First-principles data

Crystal & Case & Functional & Remark & Log10 of the rate of crossing the barrier in s⁻¹ (from the gas at 1 Torr, per free site, 100 °C) & Log10 of the rate of crossing the barrier in s⁻¹ (from the gas at 1 Torr, per free site, 200 °C) & Log10 of the rate of crossing the barrier in s⁻¹ (from the gas at 1 Torr, per free site, 300 °C) & Log10 of the rate of crossing the barrier in s⁻¹ (from the gas at 1 Torr, per free site, 400 °C) \\
\hline
α-cristobalite SiO2(101) with 4.9 single Si-OH groups per nm² & reaction O-Co(C5H5)* + H2 → O-CoH* + CpH (co-reactant's ligand exchange; following O-H* + CoCp2 → O-Co(C5H5)* + CpH; the grafted Co is bonded to one O and one OH of the surface), surface supercell of 1.63 nm² & transition-state theory on RPBE//r2SCAN+rVV10 & r2SCAN+rVV10 missed its lab check on barriers; a spin crossing wasn't calculated; its electronic state is in doubt; the products lie above the transition state; the reference surface isn't in its lowest form & -3.4 & -2.0 & -1.1 & -0.4 \\